DFT results

* Si occupying Al sites at the coincidence-lattice interface of IrAl(110) against Ta-terminated TaN(0001) (WC structure), one solute atom per 1.14 nm², matched at 9:16 surface cells, rotated by 5.9°, TaN strained by -0.4% and -4.2%: RPBE (remark: not checked against measurements; an idealized interface, with no sites tried inside the TaN) min E_seg vs. substitutional solute in bulk IrAl (E_seg < 0: segregation favored) -0.92 eV